{"formula": "Sr6PbFe4O10Br4Cl2", "sg": "P-4m2, #115", "case": "couplings: orders-hse06, transition: Néel, kelvin: 300", "xc": "HSE06 fit to orders, Monte Carlo", "remark": "classical, and 631 K with the quantum factor", "Néel temperature from HSE06 energy mapping [K]": 451}